First-principles data

CsNaI2 (P-3m1) | DFT-PBE (remark: without LO-TO splitting) | highest zone-center phonon 131 cm-1
Pb2ZnS2Se (Cm) | DFT-PBE (remark: doubtful: the cell's symmetry or starting geometry may have kept it from a lower structure) | mean distance from the Zn site to its 6 nearest neighbours 2.803 Å
calcite-type CrBO3, spin-unpolarized | PW91 (remark: doubtful: it includes the strain energy of another functional's geometry) | energy relative to the ferromagnetic start 1708 meV per Cr atom
In2GaAl3N6 (Cm) | MACE-MPA-0 (machine-learned potential) | formation energy -0.76 eV/atom